DFT results

Compound & Space group & Theory & Result & experimental value \\
\hline
V$_2$B$_3$ & #63 & G0W0 from r2SCAN & G0W0 electron lifetime at 2 eV 5.2 fs; G0W0 electron inelastic mean free path at 2 eV 1.15 nm; G0W0 electron inelastic mean free path at 5 eV 0.4 nm; inelastic lifetime τ of 2 eV holes in the G0W0 approximation 8.5 fs; inelastic scattering length of holes at 2 eV in the G0W0 approximation 2.3 nm & - \\
Ba5Sb3O & I4/mcm & r²SCAN & highest magnetic moment on any atom 0.24 μB; magnetic polarization J 0.00 T; min(E$_{non}$-FM) − E$_{FM}$ -6 meV per magnetic atom & - \\
La$_4$Co$_3$O$_9$ & #62 & r2SCAN+U & bulk modulus B$_0$ 114 GPa & - \\
La2GdO3 & P-3m1 & r²SCAN & mean free path above which phonons carry half of the heat at 300 K (Boltzmann transport, r²SCAN) 88.2 nm; four-phonon scattering fraction for heat-carrying modes at 300 K from the Boltzmann transport equation with r2SCAN 30.8 %; ratio of polycrystalline to single-crystal lattice thermal conductivity for 50 nm grains at 300 K in r2SCAN 39.4 % & - \\
L21 Co$_2$MnSi & - & r²SCAN & absorption length at 30.4 nm (TDDFT) 16.5 nm; absorption length at 58.4 nm (TDDFT) 7.7 nm; TD-DFT reflectivity R at λ = 30.4 nm 0.97 %; TD-DFT reflectivity R at λ = 58.4 nm 21.3 % & - \\
Ti$_4$GeSi$_3$ & #11 & r²SCAN & bulk modulus B$_0$ 150 GPa & - \\
zinc-blende beryllium telluride & - & HSE06 & calculated smallest direct band-gap energy E$_g$,dir 4.49 eV & smallest direct gap = 4.1 eV (298 K) \\
Ta$_8$Ru & #148 & r2SCAN+rVV10 & shear modulus G 69 GPa; modulus of elasticity 187 GPa & - \\
HfNb$_2$C & #65 & r²SCAN & ratio of the second-largest to the largest principal plasma energy 0.72; solar-weighted absorptance of a planar surface 42 %; light transmittance τ$_v$ of a layer of thickness 200 nm under daylight illumination 0.00 %; plasmonic quality factor −ε$_1$/ε$_2$ at 555 nm 0.00; reflectance (555 nm) 52 %; polarised reflectance contrast ΔR at 555 nm 3 points & - \\
Y$_2$GaS & #63 & r2SCAN+rVV10 & ΔE$_f$ -1.56 eV per atom & - \\
Hg4ZnTe5 & R3m & r2SCAN+rVV10 & shear modulus G 15 GPa; modulus of elasticity 39 GPa & - \\
Nb5Si3 & P63/mcm & r²SCAN & bandwidth of hyperbolic dispersion 0.00 eV; metric chroma (C*) 6; L* 79; CIE a* 0.00; b* 6; lowest plasma energy E$_p$ over electric-field directions 2.08 eV & - \\